Crystal & Space group & Case & Functional & Remark & top zone-centre optical mode [cm-1] \\
\hline
ZnSrSi & P63/mmc & fixed BaZnSi cell & PBEsol & without LO-TO splitting & 253 \\